Simulation summary

compound & space group & case & functional & mean atomic volume [A^3/atom] \\
\hline
tetragonal AlFeLa$_{2}$O$_{6}$ & P4/mmm, no. 123 & at 5 GPa & PBE & 11.0 \\
TaVCN & R3m & - & PBE & 10.0 \\
tetragonal Al$_{2}$O$_{6}$SnSr & I$\bar{4}$2m, no. 121 & at 2 GPa & rigid-ion Morse (force field) & 10.3 \\
tetragonal Ba$_{2}$O$_{6}$TiZr & P4/mmm, no. 123 & - & rigid-ion Morse (force field) & 13.8 \\